Calculated properties

| Formula | System | Theory | Remark | Result |
|---|---|---|---|---|
| bare TiN(100) | reaction Ru(EtCp)2 → C14H17Ru* + H* (by C-H scission, with the H going to the surface's N; Ru(EtCp)2 = bis(ethylcyclopentadienyl)ruthenium), 1.16 nm² cell | rev-vdW-DF2//r2SCAN+rVV10 | r2SCAN+rVV10 missed its lab check on barriers; crowded by its periodic images; its electronic state is in doubt | energy barrier with respect to the adsorbed state 1.03 eV |
| Rh(111) with a terrace F density of 1.0 per nm² | etch step *RhF2 + *F → RhF3(g) (the Rh is an adatom, and takes F from the terrace), 0.99 nm² cell | r2SCAN+rVV10 | not checked against measurements; a higher saddle may lie on the way; r2SCAN+rVV10's magnetism here may be an artefact | barrier height 0.44 eV; E_a,rev (from the adsorbed products) 0.07 eV |